Compound & System & Theory & Remark & Nearest-neighbour distance from the molecule's F to surface W [Å] & Precursor Mo height above the top non-hydrogen atom of the undisturbed layer [Å] & Total Bader charge of the adsorbed molecule [e] \\
\hline
clean W(110) surface & MoF6 adsorbed on a full inhibitor layer of trimethoxy(propyl)silane (bound by Si(nPr)(OMe)3 → SiC5H13O2* + CH2O* + ½ H2; 2.0 per nm²), less one molecule per cell,, supercell area of 1.48 nm² & r²SCAN+rVV10 & the reference layer relaxed to a lower form & 2.07 & -1.7 & -1.65 \\